Within r2SCAN meta-GGA, Al16Au7As [Fm-3m] is found to have a shear modulus of elasticity of 53 GPa and a Young's modulus (Y) of 138 GPa.
WCu2O4 [Cmc2_1] was studied in r2SCAN+U, where its shear modulus of elasticity equals 34 GPa and its Young's modulus (Y) equals 90 GPa.
Within r2SCAN meta-GGA, Ti4Nb4Re4Hg3 [I4/mmm] is found to have a shear modulus of elasticity of 89 GPa and a Young's modulus (Y) of 228 GPa.
Within r2SCAN meta-GGA, Mn2Li3N2 [Pmma] is found to have a shear modulus of elasticity of 56 GPa and a Young's modulus (Y) of 133 GPa.
MgLi6Te4 [P6_3mc] was studied in r2SCAN meta-GGA, where its shear modulus of elasticity equals 5 GPa and its Young's modulus (Y) equals 14 GPa.
Hg6GeS8 [P-42m] was studied in r2SCAN+rVV10, where its shear modulus of elasticity equals 14 GPa and its Young's modulus (Y) equals 38 GPa.
Within r2SCAN+rVV10, AlIr2Ni2NaRbSi3 [P4mm] is found to have a shear modulus of elasticity of 27 GPa and a Young's modulus (Y) of 68 GPa.
Within r2SCAN+rVV10, thallium hexafluorophosphate [R-3] is found to have a shear modulus of elasticity of 9 GPa and a Young's modulus (Y) of 24 GPa.